Simulation summary

SevenNet-l3i5+D3(BJ) (machine-learned potential) predicts that Cd$_5$Hg$_2$Se$_2$Te$_5$ in R3m, No. 160 has an elastic tensor component C$_{44}$ of 9.69 GPa, a VRH Poisson's ratio of 0.374, a longitudinal sound speed in the polycrystalline material of 2.954 km/s, an aggregate shear-wave velocity V$_S$ of 1.325 km/s and a Θ$_D$ (elastic) of 138.6 K.

HSEsol predicts that Sc2Ni9Ga in P4/mmm (+2.4% biaxial strain in the (001) plane) has a calculated electronic band gap of 0.00 eV.

DFT-HSE06 gives AlLaO$_6$P$_2$ in R-3m, No. 166 (at 10 GPa) a volumetric change of -6.279 %.

PET-OMAD-S+D3(BJ) (machine-learned potential) gives ordered GaTe$_{0.5}$S$_{0.5}$ in P6$_3$mc, No. 186 a mean atomic volume of 24.1 Å³ per atom.

DFT-HSE06 predicts that CuF$_6$Zr in I4/m, No. 87 has a calculated electronic band gap of 4.36 eV.

DFT-r2SCAN gives AlCu$_5$Zn$_2$ in I4/mmm, No. 139 a DOS within ~0.2 eV of E$_F$ of 0.260 states/eV per atom, a Voigt–Reuss–Hill shear modulus of 47.78 GPa, a Young's modulus E in the Hill approximation of 128.9 GPa, an elastic tensor component C$_{11}$ of 178.5 GPa, an elastic tensor component C$_{12}$ of 111.6 GPa and an elastic tensor component C$_{13}$ of 135.5 GPa.

PBEsol+DMFT gives Ca$_2$IrNi$_3$P$_4$ in P-4m2, No. 115 (at 16 GPa) a calculated electronic band gap of 0.00 eV.

DFT-HSE06 gives B$_4$Mo$_3$V in Cmc2$_1$, No. 36 (Cmc21 order with 40% unlike pairs) (remark: doubtful: it includes the strain energy of another functional's geometry) a ΔE$_f$ of -0.63 eV atom⁻¹.

DFT-r2SCAN gives Al$_6$Cu$_4$IrNi in P4mm, No. 99 a DOS within ~0.4 eV of E$_F$ of 0.239 states/eV per atom.

Experiment gives NbCl5 (C2/m) a formation enthalpy of -796 kJ/mol (298 K). MS0 predicts that NbCl5 in P63/mmc (remark: doubtful: it includes the strain energy of another functional's geometry) has a ΔE$_f$ of -1.33 eV atom⁻¹.

DFT-r2SCAN gives CrMo$_3$V$_8$ in C2/m, No. 12 (+1% biaxial strain in the (100) plane) a lattice parameter along the a axis of 8.657 angstrom, a cell length b of 6.099 angstrom, a unit-cell parameter c of 6.645 angstrom, a crystal density of 7.503 g/cm3, a mean nearest-neighbour (NN) spacing of 2.562 angstrom and a smallest first-neighbour distance of vanadium of 2.534 angstrom.

DFT (LDA) predicts that B$_2$CoO$_4$ in C2/c, No. 15 (spins up-down-up-down) has a DOS within ~0.4 eV of E$_F$ of 0.587 states/eV per atom, a largest on-site spin moment of 2.350 μB and a total energy relative to the calculation initialised with parallel magnetic moments of 399.2 meV per Co atom.

DFT-r2SCAN predicts that Ga$_2$Mo$_3$Ru$_3$ in R3m, No. 160 (+3% biaxial strain in the (0001) plane) has a relative change in the (0001) interplanar spacing of -2.420 %.

DFT-PBEsol predicts that indium beta-alumina (Al$_{11}$InO$_{17}$) has a static dielectric constant κ of 14.6.

PET-MAD-S 1.6 (machine-learned potential) gives AgAu$_3$Cd$_{10}$Mg$_2$ in Cm, No. 8 a ΔE$_f$ of -0.17 eV atom⁻¹.

DFT-HSE06 predicts that Sc2Co2Ge3 in Cmcm has a DOS within ~0.4 eV of E$_F$ of 0.341 states/eV per atom.